Simulation summary

F-terminated amorphous HfO$_2$ (6.7 F nm⁻²), (cyclopentadienyl)tris(dimethylamido)hafnium adsorbed, slab cell with a surface area of 1.19 nm²
functional: r2SCAN+rVV10
remark: one patch of a glass that a learned potential made; the slab has a lower form
shortest adsorbate–surface Hf–F distance (Hf of the adsorbate, F of the surface): 2.24 Å
shortest adsorbate–surface N–Hf distance (N of the adsorbate, Hf of the surface): 2.45 Å
maximum Hf-N bond elongation upon adsorption: 10 %
total Bader charge of the adsorbed molecule: 0.19 e